Calculated properties

[r2SCAN] As4 La2 Zn1 in I-4m2: band centre from the Fermi level (filled shells, As 4s) = -10.17 eV, electrons per atom (filled shells, As 4p) = 3.7, band centre from the Fermi level (filled shells, As 4p) = -2.14 eV
[r2SCAN+rVV10] As3 Bi1 La6 P2 in C2/m: band centre from the Fermi level (filled shells, P 3p) = -1.74 eV
[r2SCAN] Ni1 Sb2 U1 in P4/nmm: band centre from the Fermi level (filled shells, Sb 5s) = -9.74 eV, electrons per atom (filled shells, Sb 5p) = 3.3, band centre from the Fermi level (filled shells, Sb 5p) = -3.33 eV
[r2SCAN] Pd3 Rb2 S6 Ta1 in Fmmm: band centre from the Fermi level (filled shells, S 3p) = -4.49 eV
[r2SCAN+rVV10] Ca1 La1 Te2 in R-3m: band centre from the Fermi level (filled shells, Te 5p) = -3.88 eV
[r2SCAN+rVV10] Cs3 Pu3 Sb1 Se8 in R-3m: band centre from the Fermi level (filled shells, Sb 5s) = -8.03 eV, electrons per atom (filled shells, Sb 5p) = 2.3, electrons per atom (filled shells, Se 4p) = 4.6, band centre from the Fermi level (filled shells, Se 4p) = -2.40 eV
[r2SCAN+rVV10] In4 Ir1 S2 in C2/m: band centre from the Fermi level (filled shells, S 3p) = -3.61 eV
[r2SCAN+rVV10] Ag6 Br12 Sb1 in R-3: band centre from the Fermi level (filled shells, Br 4p) = -2.53 eV
[r2SCAN] As4 S1 Sn5 in I4/mmm: band centre from the Fermi level (filled shells, As 4p) = -3.31 eV, electrons per atom (filled shells, S 3p) = 4.6, band centre from the Fermi level (filled shells, S 3p) = -3.76 eV
[r2SCAN+rVV10] Sc3 Te2 Y1 in C2/m: band centre from the Fermi level (filled shells, Te 5p) = -4.19 eV
[r2SCAN+rVV10] As1 Sb1 Sr1 in P21/m: band centre from the Fermi level (filled shells, As 4p) = -2.23 eV
[r2SCAN+rVV10] K1 P2 Sn2 in R-3m: band centre from the Fermi level (filled shells, P 3p) = -2.60 eV
[r2SCAN+rVV10] La5 P2 Si2 in Cmce: band centre from the Fermi level (filled shells, P 3p) = -2.69 eV
[r2SCAN+rVV10] Na3Cr2ZrTe6 in C2/m: band centre from the Fermi level (filled shells, Te 5p) = -3.20 eV
[r2SCAN+rVV10] La3Au2As4 in C2/m: band centre from the Fermi level (filled shells, As 4s) = -10.57 eV, electrons per atom (filled shells, As 4p) = 3.8, band centre from the Fermi level (filled shells, As 4p) = -2.44 eV
[r2SCAN+rVV10] Ce3 K3 Mg1 Se8 in R-3m: band centre from the Fermi level (filled shells, Se 4p) = -2.04 eV
[r2SCAN+rVV10] Na3 Pa1 Te6 Ti2 in C2/m: band centre from the Fermi level (filled shells, Te 5s) = -11.56 eV, electrons per atom (filled shells, Te 5p) = 4.7, band centre from the Fermi level (filled shells, Te 5p) = -3.18 eV
[r2SCAN+rVV10] Cs1 Eu1 Te3 Zn1 in Cmcm: band centre from the Fermi level (filled shells, Zn 3d) = -6.62 eV, electrons per atom (filled shells, Te 5s) = 1.8, band centre from the Fermi level (filled shells, Te 5s) = -10.25 eV, electrons per atom (filled shells, Te 5p) = 4.7, band centre from the Fermi level (filled shells, Te 5p) = -1.51 eV
[r2SCAN+rVV10] Bi5 Se1 Y6 in C2/m: band centre from the Fermi level (filled shells, Se 4p) = -4.68 eV
[r2SCAN] C1 Co1 Mo1 Si2 Y2 in Cm: band centre from the Fermi level (filled shells, Si 3p) = -3.25 eV, electrons per atom (filled shells, C 2p) = 3.2, band centre from the Fermi level (filled shells, C 2p) = -3.88 eV
[r2SCAN+rVV10] Bi1 In2 Sn1 in Pmmn: band centre from the Fermi level (filled shells, Sn 5p) = -2.75 eV, electrons per atom (filled shells, Bi 6s) = 1.7, band centre from the Fermi level (filled shells, Bi 6s) = -10.78 eV, electrons per atom (filled shells, Bi 6p) = 3.1, band centre from the Fermi level (filled shells, Bi 6p) = -2.82 eV
[r2SCAN+rVV10] Ag2 Br8 Hf1 Rb1 in P-1: band centre from the Fermi level (filled shells, Br 4p) = -2.39 eV
[r2SCAN+rVV10] S1 Sn3 Te2 in Immm: band centre from the Fermi level (filled shells, Te 5p) = -3.36 eV, electrons per atom (filled shells, S 3p) = 4.6, band centre from the Fermi level (filled shells, S 3p) = -3.74 eV
[r2SCAN] Ce2 Cs1 Ni1 S5 in Immm: band centre from the Fermi level (filled shells, Ni 3d) = -2.84 eV, electrons per atom (filled shells, S 3p) = 4.7, band centre from the Fermi level (filled shells, S 3p) = -2.66 eV